crystal & symmetry & method & formation energy [eV per atom] \\
\hline
Mg4Zn7 & C2/m, no. 12 & DFT (r2SCAN) & -0.2 \\
RhGa12Al6 & P-1, no. 2 & DFT (r2SCAN) & 0.0 \\
SrCaRu2O8 & P-3m1 & DFT (r2SCAN) & -1.7 \\
YNb2Fe2 & I4/mmm, no. 139 & DFT (r2SCAN) & 0.2 \\
RbTlCu2Cl4 & I222, no. 23 & r2SCAN+rVV10 & -1.2 \\
layered double perovskite La2CuSnO6 & - & DFT (r2SCAN) & -2.6 \\
Sn6As2Se3S & C2/m, no. 12 & r2SCAN+rVV10 & -0.3 \\
Cs2PaI4Cl2 & C2/m, no. 12 & r2SCAN+rVV10 & -1.8 \\
La4PdAu & P4/mcc, no. 124 & DFT (r2SCAN) & -0.6 \\
SrCaInAl & F-43m, no. 216 & DFT (r2SCAN) & -0.3 \\
EuAu2Cl8 & I422, no. 97 & r2SCAN+rVV10 & -1.2 \\
SnTeSe & Pnma & r2SCAN+rVV10 & -0.2 \\
MgIn2I6 & R3, no. 146 & r2SCAN+rVV10 & -0.7 \\
Mn5Fe(PO4)6 & P1, no. 1 & r2SCAN+U & -2.3 \\
Na3LaU2N6 & C2/m & DFT (r2SCAN) & -1.2 \\
Ca2Mn2Si4O11(OH)4·2H2O & C2, no. 5 & r2SCAN+U & -2.3 \\